v2-sregTM run on WTi3O8 in Immm, #71 finished: N(E) within ~0.4 eV of E_F = 0.462 states/eV per atom, spin polarization around the Fermi energy = 36.97 %, largest atomic spin magnetic moment = 0.762 μ_B
PET-OMAD-S (machine-learned potential) run on ZnSc3AsTe4 in P1, #1 finished: heat of formation = -0.73 eV atom⁻¹
rVV10 run on Au2TaSe in R-3m, #166 (remark: doubtful: it includes the strain energy of another functional's geometry) finished: heat of formation = 0.31 eV atom⁻¹
r2SCAN meta-GGA run on ZrRhCuIn in F-43m, #216 finished: N(E) within ~0.2 eV of E_F = 0.681 states/eV per atom, average Fermi velocity = 3.796 10⁵ m/s